Calculated properties

| compound | case | functional | remark | C_Q(¹⁷O) [MHz] |
|---|---|---|---|---|
| low-density a-InGaZnO4 (ρ = 4.75 g/cm³) | O atom (bonded to 2 In and 1 Ga; 3.18 Å from the defect) at interstitial H (charge +1; as a hydroxyl; nearest metals Ga at 2.4 Å, In at 2.7 Å, Zn at 2.9 Å, In at 2.9 Å and Zn at 3.2 Å) | HSE06 on r2SCAN geometries | such values missed their lab check; a learned potential made the glass | 5.47 |